1. c-silicon, Cu_Si, minimum-energy configuration at every charge state: HSE06 (remark: the spin is unsure; a charge isn't stable at this strain) E_v-referenced -1/-2 charge-state transition energy at -2% biaxial strain in the (001) plane, most favourable orientation 0.971 eV, E_v-referenced -1/-2 charge-state transition energy at +2% biaxial strain in the (001) plane, most favourable orientation 0.926 eV